First-principles data

| Crystal | Symmetry | Functional | Result | experimental value |
|---|---|---|---|---|
| Ba$_{2}$MnTcO$_{6}$ | P$\bar{3}$m1, trigonal | r2SCAN+U | theoretical density 6.04 g/cm3 | - |
| CoICl | Pna2$_{1}$, orthorhombic | r2SCAN+U | theoretical density 3.62 g/cm3; E$_{hull}$ (compound itself excluded from the hull) 27 meV per atom | - |
| MgSiO$_{3}$ | Cc, monoclinic | r2SCAN meta-GGA | theoretical density 2.46 g/cm3; E$_{hull}$ (compound itself excluded from the hull) 124 meV per atom; cohesion energy 5.92 eV/atom | MgSiO3 (orthoenstatite, Pbca): density 3.209 g/cm³ |
| Co$_{3}$Ni$_{4}$Sn | Fmmm, orthorhombic | r2SCAN meta-GGA | theoretical density 9.32 g/cm3; E$_{hull}$ (compound itself excluded from the hull) 141 meV per atom; cohesion energy 4.44 eV/atom; Fermi-level density of states 0.59 per eV per atom | - |